Simulation summary

- glassy InGaZnO$_4$, O atom (neighbours Ga at 1.97 Å (which has 5 O), Zn at 2.11 Å (5 O), In at 2.16 Å (5 O), In at 2.33 Å (4 O); 3.54 Å from the defect) at an O vacancy (charge 0; the missing O was bonded to 2 In, 1 Ga and 1 Zn; nearest metals In at 1.9 Å, Zn at 2.0 Å, Ga at 2.0 Å, In at 2.1 Å and Zn at 3.3 Å): LAK with a full core hole on r²SCAN geometries (remark: such values missed their lab check; a learned potential made the glass) O K-edge NEXAFS onset shift referenced to the same atom without the defect -0.12 eV, shift in the center of gravity of the O K-edge absorption relative to the same atom without the defect -0.15 eV